First-principles data

Within DFT (r2SCAN), S replacing Ti at the (131) twin boundary in C54-phase TiSi2 (substituting for Ti on the boundary plane, one solute atom per 0.73 nm², with a the shortest axis and c the longest) (remark: not checked against measurements; the solute relaxes over 1 Å off that site) is found to have a segregation energy from a substitutional site in bulk TiSi2 (negative if bound) of -0.09 eV.